Simulation summary

Compound	Space group	System	Functional	Remark	Result
monoclinic Cu₂CdGeTe₃Se	#8	-	DFT-HSE06	-	volume per atom 27.4 Å³ per atom
black P	-	-	r2SCAN+rVV10	-	net spin moment 0.00 μB per atom
(211) cubic V₆GaSn surface	#200	-	DFT-r2SCAN	-	γ_surf 2.07 J/m²
orthorhombic BaLaGaO₄	#19	neutral missing O atom (v_O)	DFT-r2SCAN	-	ΔM_tot per vacancy 0.00 Bohr magnetons
(112) orthorhombic NdFe₂SiC surface	#63	-	DFT-r2SCAN	-	γ_surf 1.54 J/m²
monoclinic In₁₂NbSb₃O₂₈	#12	-	DFT-HSE06	-	net spin moment 0.00 μB per atom
trigonal HfTa₃C₂	#164	-	DFT-r2SCAN	-	modulus of rigidity (G) 92 GPa; elastic modulus 245 GPa
Y3Pd2Ag3	Cmcm	(021) surface	r2SCAN+rVV10	-	γ_surf 1.32 J/m²
tetragonal KBe₄P₃	#123	-	DFT-r2SCAN	-	net spin moment 0.00 μB per atom
CdGaON	Pca21	(100) surface	HSE06, as a correction to r2SCAN+rVV10	-	ionization potential from the HSE06 hybrid functional 6.17 eV; depth of the HSE06 conduction band minimum below the vacuum level 4.49 eV
orthorhombic Zn₃MoN₄	#31	-	G0W0 with the Bethe-Salpeter equation (from r2SCAN)	estimated for the indirect exciton, with the direct one at 3.26 eV	calculated optical gap E_opt from G_0W_0 plus the Bethe-Salpeter equation 3.02 eV
(110) luzonite-type InGa₃As₄ surface	-	-	r2SCAN+rVV10	-	γ_surf 0.79 J/m²
CsCl-type HfRu	-	-	r2SCAN+rVV10	-	net spin moment 0.00 μB per atom
triclinic Y₇WSi₈O₂₈	#1	-	DFT-r2SCAN	the magnetic order is undecided	net spin moment 0.07 μB per atom
(100) tetragonal LiSr₈ surface	#139	-	DFT-r2SCAN	-	γ_surf 0.37 J/m²
(109) tetragonal Fe₅Pt₄ surface	#139	-	RPBE	-	H adsorption energy (RPBE) -0.48 eV
orthorhombic GeO	#19	-	DFT-HSE06	-	calculated minimum direct band gap 1.49 eV
hexagonal Re₃Co	#194	-	DFT-r2SCAN	-	volume per atom 13.5 Å³ per atom
cubic Cs₂SiF₆	#225	-	r2SCAN+rVV10, averaged at 300 K	or more	direction-averaged hole mass 50.00 m₀
rhombohedral Ho₆WO₁₂	#148	-	DFT-r2SCAN	-	K_0 164 GPa
(211) pyrochlore Lu₂V₂O₇ surface	-	-	r2SCAN+U+rVV10	perhaps lowered by a distortion	γ_surf 1.68 J/m²
tetragonal Rb₂₄PbCd₇I₄₀	#119	-	HSEsol	-	calculated VBM–CBM gap 3.49 eV
cubic AcTe	#225	-	r2SCAN+rVV10	-	enthalpy of formation -1.76 eV per atom
GaSb3O6	Cmc21	-	DFT-HSE06	-	calculated minimum direct band gap 4.03 eV
(001) orthorhombic ErRhP surface	#62	-	DFT-r2SCAN	-	γ_surf 1.40 J/m²
Li4TaO5	I4/m	-	DFT-r2SCAN	-	calculated density 5.31 g/cm3; energy relative to competing phases 110 meV/atom; cohesive energy 5.22 eV per atom; DOS at E_F 0.21 per eV per atom
Ca7In3O2	Cmmm	-	DFT-r2SCAN	-	enthalpy of formation -1.41 eV per atom
monoclinic CaBi₄O₉	#13	neutral missing Bi atom (v_Bi)	DFT-r2SCAN	-	ΔM_tot per vacancy 1 Bohr magnetons
triclinic PdSc₇W₁₂O₄₈	#1	-	DFT-r2SCAN	-	enthalpy of formation -2.65 eV per atom
SrTh3N4	P63/mmc	no spin	DFT-r2SCAN	-	volume per atom 17.8 Å³ per atom
orthorhombic Sc₃As₂Se	#71	-	DFT-PBEsol	-	calculated density 5.10 g/cm3; energy relative to competing phases -3 meV/atom; DOS at E_F 0.29 per eV per atom
orthorhombic PbGaO(BO₃)	#62	-	DD-r2SCANH with spin-orbit coupling	-	calculated VBM–CBM gap 5.12 eV